{"compound": "GeSe6Sn2", "system": "freestanding sheet", "method": "PBEsol", "E_vac − E_VBM [eV]": 5.83}
{"compound": "MoS2", "system": "freestanding sheet", "method": "PBE0@PBE", "E_vac − E_VBM [eV]": 6.44}
{"compound": "MoO10SiV2", "system": "freestanding sheet, +0.75% in-plane uniaxial strain perpendicular to the shortest lattice vector", "method": "PBEsol", "E_vac − E_VBM [eV]": 8.30}
{"compound": "ordered MoSe1.5Te0.5", "system": "freestanding sheet", "method": "PBE", "remark": "doubtful", "E_vac − E_VBM [eV]": 4.95}
{"compound": "BiSbSeTe2", "system": "sheet", "method": "r2SCAN", "E_vac − E_VBM [eV]": 5.37}
{"compound": "SnPbSSe", "system": "sheet, +1.5% biaxial strain in its plane", "method": "HSE06@PBE", "remark": "doubtful", "E_vac − E_VBM [eV]": 3.92}
{"compound": "IMgPZn", "system": "freestanding sheet", "method": "PW91", "remark": "doubtful", "E_vac − E_VBM [eV]": 3.18}
{"compound": "ordered ZrS0.25Se1.75", "system": "freestanding sheet, under an in-plane biaxial strain of +3%", "method": "r2SCAN", "E_vac − E_VBM [eV]": 6.29}
{"compound": "Bi2GeTe4", "system": "freestanding sheet, under an in-plane biaxial strain of +3%", "method": "PBEsol", "remark": "doubtful", "E_vac − E_VBM [eV]": 5.44}
{"compound": "OSn", "system": "freestanding sheet", "method": "PBEsol", "E_vac − E_VBM [eV]": 5.40}
{"compound": "GaInS3", "system": "freestanding sheet", "method": "PBEsol+SOC", "remark": "doubtful", "E_vac − E_VBM [eV]": 6.88}
{"compound": "Bi2Sb4Se6Te3", "system": "sheet", "method": "HSE06@PBE", "E_vac − E_VBM [eV]": 5.84}
{"compound": "Al4Te2SeS", "system": "sheet", "method": "HSE06", "remark": "doubtful: differences from other cells or methods may come from unequal k-meshes, smearings or other settings", "E_vac − E_VBM [eV]": 6.09}
{"compound": "GeS", "system": "freestanding sheet, under an in-plane biaxial strain of -0.5%", "method": "r2SCAN", "E_vac − E_VBM [eV]": 5.24}
{"compound": "IPZn2", "system": "freestanding sheet", "method": "HSE06@PBE", "remark": "doubtful", "E_vac − E_VBM [eV]": 4.97}
{"compound": "Bi2STe2", "system": "freestanding sheet, uniaxial strain of +3.6% parallel to the shortest primitive vector", "method": "PBE", "E_vac − E_VBM [eV]": 5.53}